DFT results

rock-salt GeC | PBEsol | density of states N(E) averaged over approximately E$_F$ ± 0.2 eV: 0.415 states/eV per atom | average Fermi velocity: 6.969 10⁵ m/s | Voigt–Reuss–Hill shear modulus: 117.0 GPa | E$_{VRH}$: 288.9 GPa | elastic modulus C$_{11}$: 305.6 GPa | elastic modulus C$_{12}$: 119.0 GPa
Th2Ag (space group I4/mcm), on the lattice of Th2Cu | r2SCAN (remark: without LO-TO splitting) | highest optical phonon frequency at Γ: 174 1/cm
tetragonal SrPbHf$_2$O$_6$ (space group P4/mmm, No. 123), lattice fixed to that of SrPbTi$_2$O$_6$ | PBE | calculated E$_{gap}$: 3.60 eV
cubic HfS$_2$ (space group Fd$\bar{3}$m, No. 227), biaxially strained by +1% in the (111) plane | PET-MAD-S 1.6+D3(BJ) (machine-learned potential) | total energy per atom referenced to zero strain: 1.615 meV atom⁻¹ | half-trace of the in-plane stress tensor (compression negative): 1.113 GPa
monoclinic YScAl$_2$N$_4$ (space group C2/m, No. 12) | PBEsol | heat of formation: -1.53 eV/atom
hexagonal CrNbS$_4$ (space group P$\bar{6}$m2, No. 187), biaxially strained by -1% in the (0001) plane | rVV10 (remark: doubtful) | density of states N(E) averaged over approximately E$_F$ ± 0.2 eV: 0.457 states/eV per atom | total energy per atom referenced to zero strain: 3.305 meV atom⁻¹ | half-trace of the in-plane stress tensor (compression negative): -2.576 GPa
tetragonal PbWS$_4$ (space group I4$_1$/a, No. 88) | PBE | heat of formation: -0.44 eV/atom
orthorhombic AsTaO$_4$ (space group Pnna, No. 52) | PBE | heat of formation: -2.11 eV/atom